Computed values

NbN/7 ML AlN/GaN at −2.4% strain with In in channel plane 4
functional: GGA-PBEsol
remark: planes in order from the GaN
sheet electron density: 18.3 10¹²/cm²
averaged barrier height φ$_{avg}$: 1.78 eV
minimum intralayer buckling δ$_{min}$ of the nitride planes: 0.60 angstrom
depth of the 2DEG in the channel: 7.94 angstrom
subband energy separation: 1.18 eV

TiN-gated GaN with a 9-monolayer nitride barrier (layer sequence 7×Al, 2×Ga) and In in channel monolayer 2 at strain ε = −2.4%
functional: PBE
remark: planes in order from the GaN
sheet electron density: 17.0 10¹²/cm²
averaged barrier height φ$_{avg}$: 1.84 eV
minimum intralayer buckling δ$_{min}$ of the nitride planes: 0.61 angstrom
depth of the 2DEG in the channel: 3.81 angstrom
subband energy separation: 1.04 eV